Calculated properties

crystal & symmetry & functional & remark & magnetic moment per atom [μB per atom] \\
\hline
monoclinic lutetium nickelate & - & r²SCAN+U & - & 0.20 \\
perovskite lanthanum rhodate & - & r²SCAN+rVV10 & - & 0.00 \\
Y7MgNb8O32 & P1 & r²SCANh & - & 0.02 \\
rhombohedral perovskite LAO & - & r²SCAN+rVV10 & - & 0.00 \\
strontium bismuth vanadium oxide SrBiVO$_5$ & Pbca & r²SCAN+U & - & 0.00 \\
Ba$_8$La$_{15}$SbO$_{32}$ & R$\bar{3}$m & HSE06 & - & 0.00 \\
scandium indium vanadium sulfide Sc$_{15}$In$_{16}$VS$_{48}$ & P1 & LDA & the magnetic order is undecided & 0.03 \\
HfVIr intermetallic & Imma & r2SCAN & - & 0.00 \\
gallium chromium selenide GaCrSe$_3$ & Pnma & r2SCAN & - & 0.00 \\
titanium gallium oxide Ti$_2$GaO & P6$_3$/mmc & r2SCAN & the magnetic order is undecided & 0.00 \\
NaLiAs$_2$S$_4$ & P1 & r2SCAN & - & 0.00 \\
rubidium chromium fluoride RbCrF$_4$ & Pbcm & r²SCAN+U & - & 0.00 \\
Ta$_2$NbRu intermetallic & Fm$\bar{3}$m & r2SCAN & - & 0.00 \\
scandium aluminum boride Sc$_2$AlB$_2$ & Cmmm & r2SCAN & - & 0.00 \\
Hf2Pd3Cu & P4mm & r2SCAN & - & 0.00 \\
Ag$_{10}$Si$_3$S$_{11}$ & P$\bar{1}$ & HSE06 & - & 0.00 \\
manganese cobalt boride Mn$_2$CoB$_2$ & P4/mbm & r²SCAN+rVV10 & - & 1.38 \\
Ag2ZnSnTe4 & I-4 & HSE06 & - & 0.00 \\
strontium nickel manganese oxide Sr$_{16}$Ni$_{15}$MnO$_{48}$ & Cm & r²SCAN+U & the magnetic order is undecided & 0.04 \\
strontium silver arsenide SrAg$_3$As$_2$ & P$\bar{3}$m1 & r²SCAN+rVV10 & - & 0.00 \\
ordered AlAs$_{0.5}$P$_{0.5}$ & P$\bar{4}$m2 & r²SCANh & - & 0.00 \\
Sm$_3$Si$_6$N$_{11}$ & P4bm & r2SCAN & 4f moments left out & 0.00 \\
NdPd4As2 & #136 & r2SCAN & 4f moments left out & 0.00 \\
Zr5Se8 & Cm & r²SCAN+D4 & - & 0.00 \\
Ag$_3$PTe$_4$ & Pmn2$_1$ & HSE06 & - & 0.00 \\
Sc6Ga2O & P-3m1 & r²SCAN+rVV10 & - & 0.38 \\
BaMgF4 & Cmc21 & HSE06 & - & 0.00 \\
rhodium antimonide Rh$_2$Sb & Pnma & r²SCAN+rVV10 & - & 0.00 \\
gallium tin telluride Ga$_2$SnTe$_4$ & I$\bar{4}$ & r²SCAN+rVV10 & - & 0.00 \\
Ta6O & C2/m & r2SCAN & - & 0.00 \\
TcIr$_2$ intermetallic & Cmcm & r2SCAN & - & 0.00 \\
yttrium orthoaluminate & Pnma & HSE06 & - & 0.00 \\